Formula, Symmetry, System, Theory, Remark, Mean electron mass [m_e]
AsFMgO₄Pb, C2/c, on the lattice of CaMgAsO4F, DFT-r2SCAN, doubtful, 0.98